Calculated properties

Formula	Symmetry	Case	Method	Result
MgRhZn intermetallic	Amm2	(100)-plane biaxial strain: +1%	PBEsol	minimum optical phonon frequency ω_min at the Γ point (imaginary modes negative) 81.28 cm^-1
Cs2Na2Mg4SbAs3	I4mm	-3.6% biaxial strain in (001), no Poisson relaxation	PET-OMAD-S (machine-learned potential)	strain energy Es 16.27 meV per atom; average of the two in-plane principal stresses (tension taken as positive) -2.619 GPa